First-principles data

According to PBEsol, Cd₂HgSe₃ (space group Imm2, No. 44) has an atomic volume of 28.5 Å3/atom.
According to r2SCAN, Ba₃Ag₃Cd₂InGe₆ (space group F222, No. 22) (under +2.25% shear between [010] and [100]) has a mean density of states in a window of roughly ±0.4 eV centred on EF of 0.247 states/eV per atom, an energy difference ΔE with respect to the unstrained lattice of 1.581 meV/atom and a shear stress component of 0.930 GPa.
According to HSE06, Hf₄VS₈Te₂ (space group P3m1, No. 156) has a net spin moment of 0.11 Bohr magnetons per atom.
At the PBEsol level, BiSbO4 (space group I41/amd) (remark: doubtful) shows an electron band mass of 0.89 m_0.
According to PET-MAD-S 1.6 (machine-learned potential), Mg₃SnSe₂Te₂ (space group R3m, No. 160) has a bulk modulus B0 of 52 GPa.
According to PET-MAD-S 1.6 (machine-learned potential), Ti₈AgPdZn₂ (space group I4/mmm, No. 139) (-1% strain applied along the [001] axis) (remark: doubtful: it relaxed to a cell whose proportions differ from the given one's by over 8%) has an atomic volume of 16.3 Å3/atom.
At the r2SCAN level, Na₂ThSb₂ (space group P3̄m1, No. 164) shows an arithmetic mean of the Voigt and Reuss shear moduli of 22.01 GPa, a Hill-averaged Young's modulus of 55.28 GPa, a second-order elastic constant C11 of 73.42 GPa, a second-order elastic constant C12 of 24.14 GPa and a second-order elastic constant C13 of 23.97 GPa.
At the LDA level, HfSn₂S₅Se (space group Cm, No. 8) (under an applied pressure of 0.5 GPa) shows a computed bandgap of 0.40 eV.